Simulation summary

* amorphous In-Ga-Zn oxide (In:Ga:Zn = 2:1:2), O atom (of a hydroxyl; neighbours In at 2.10 Å (which has 6 O), Zn at 2.15 Å (5 O), In at 2.38 Å (5 O); H at 1.003 Å; 1.0 Å from the defect) at an O vacancy holding two H (charge +2; as one H on metal and a hydroxyl; the missing O was bonded to 2 In and 2 Zn; nearest metals In at 2.2 Å, In at 2.6 Å, Zn at 2.7 Å, Zn at 3.0 Å and In at 3.8 Å): LAK on r2SCAN geometries (remark: such values missed their lab check; a learned potential made the glass; the structure isn't a minimum in HSE06; the sign means little, as η is near 1) ¹⁷O C_Q -4.33 MHz, electric field gradient asymmetry parameter 1
* gas-phase reaction e + LaCl3(C2H4) → LaCl2(C2H4) + Cl⁺ + 2e: r2SCAN-D4//ωB97X-D3(BJ) (remark: not checked against measurements) thermochemical threshold at 0 K 17.64 eV
* gas-phase ion-pair formation e⁻ + InMe2(vinyl) → InMe(vinyl)⁺ + CH3⁻ + e⁻: ωB97M-V//ωB97X-D3(BJ) (remark: not checked against measurements) thermochemical threshold at 0 K 8.59 eV
* the gas-phase protolysis IrF6 + (CH3)3CNH2 → Ir((CH3)3CNH)F5 + HF: PW6B95-D3(BJ)//ωB97X-D3(BJ) (remark: the same calculation in ωB97M-V missed its lab check on transition metals' reaction enthalpies; spin-contaminated; strong spin-orbit coupling is left out) enthalpy of reaction at 298 K -133.8 kJ mol⁻¹
* Mo(110)–amorphous Al2O3–Mo(110) junction with O added at an areal density of 6.2 nm⁻², Al atom (bonded to 6 O at 1.88 to 2.02 Å; 3.0 Å into the amorphous Al2O3 from the electrode's outer plane) in a stack: LAK ΔSCF on r2SCAN geometries (remark: atoms' shifts narrowly missed their lab check; one small model of the interface; the stack has a lower, rebuilt form; the shift's zero is unsure by a few tenths of an eV; the frozen core made Al's shifts 12% off in test molecules) Al 2p CLS vs. mean BE in a-Al2O3 at 3–5.5 Å from the metal -0.09 eV
* dissociative electron capture by gaseous SiHI2 to give SiI2⁻ and atomic hydrogen: r2SCAN-D4//ωB97X-D3(BJ) (remark: not checked against measurements) thermochemical threshold at 0 K 0.37 eV
* second intermediate in the aqueous cleavage of the Si-O bond of SiF3-OAs(OH)2 (a cluster model of arsenic-doped oxide) by H3PO4, 3 further explicit waters, etchant at 1 mol/L, associative path; at this point: adduct: B3LYP-D4/C-PCM Si–O distance to the leaving group 1.716 Å
* W(110) (clean surface), reaction Hf(NMe2)4 → C8H23HfN4* + H* (by C-H scission; Hf(NMe2)4 = tetrakis(dimethylamido)hafnium) at a full inhibitor layer of iodoethane (bound by EtI → C2H4* + I* + ½ H2; 2.7 per nm²), less one molecule per cell,, 10 Pa gas pressure, 1.48 nm² cell: transition-state theory on r2SCAN+rVV10 (remark: not checked against measurements; assumes that the H is carried off; the inhibitors move aside, over an unknown barrier; the reference layer relaxed to a lower form; with estimated vibrations) log10(r_net / s⁻¹) per site at 150 °C, competing reactions neglected -1.7, log10(r_net / s⁻¹) per site at 250 °C, competing reactions neglected -2.7, log10(r_net / s⁻¹) per site at 350 °C, competing reactions neglected -3.3
* adsorbate-free Si(001)-(2×1), reaction BH3(g) → BH2* + H* (dissociative adsorption) at the two atoms of one dimer (bare Ge and bare Ge), slab model with a 2.36 nm² lateral cell: r2SCAN+rVV10 interatomic distance of the newly created B-Ge bond in the reaction product 1.98 Å, interatomic distance of the newly created H-Ge bond in the reaction product 1.55 Å
* thermal ALD of Mo3Si on Si-terminated Mo3Si(110) from Mo(PF3)6, then SiH3N(CH3)2, doses: 10 Pa for 2 s then 100 Pa for 10 s, with 5 s purges: a mean-field microkinetic model on RPBE//rev-vdW-DF2 (worse than guessing on published processes) (remark: this model missed its lab check; saturation is unsure, as dense layers rebuild the surface; no growth of Mo3Si; that may be false, as this functional puts deposition too far uphill) net areal density of Mo atoms added per cycle at 100 °C 0.00 atoms/nm², net areal density of Si atoms added per cycle at 100 °C 0.00 atoms/nm², net areal density of Mo atoms added per cycle at 200 °C 0.00 atoms/nm², net areal density of Si atoms added per cycle at 200 °C 0.00 atoms/nm², net areal density of Mo atoms added per cycle at 300 °C 0.00 atoms/nm², net areal density of Si atoms added per cycle at 300 °C 0.00 atoms/nm²
* parallel bilayer InSe at the midpoint of the sliding path from AbbA BccB to AbbA CaaC, at 2 GPa vertical pressure, sites listed from the bottom up, capitals for anions: r2SCAN+rVV10 (remark: not checked against measurements) energy (enthalpy) relative to AbbA BccB stacking 41.56 meV per unit cell, interlayer distance between facing atomic planes 2.948 Å
* hydroxylated monoclinic HfO2(-111), with 2.3 terminal OH and 2.3 bridging OH per nm², Hf atom (in Cl3Hf; bonded to 3 Cl, and to 3 O of the surface) of the adsorbed product of the step O-H* + HfCl4 → O-HfCl3* + HCl, coverage 0.76 per nm²: PBEsol ΔSCF on r2SCAN+rVV10 geometries (remark: not checked against measurements; the product may have lower forms; less sure for a transition metal in a compound) Hf 4f7/2 CLS relative to Hf coordinated to 4 Cl in an isolated HfCl4 molecule -2.34 eV